Computed values

Ta3W2B12 (space group P6/mmm) | r²SCAN | total magnetic moment per atom 0.00 μB/atom
LiB (space group Fd-3m) | r²SCAN | total magnetic moment per atom 0.00 μB/atom
orthorhombic Er₅Hg₂Te₂ (space group Cmce) | r2SCAN+rVV10 (remark: 4f moments left out) | total magnetic moment per atom 0.10 μB/atom
chalcopyrite CuAlSe2 (space group I-42d) | r²SCAN | total magnetic moment per atom 0.00 μB/atom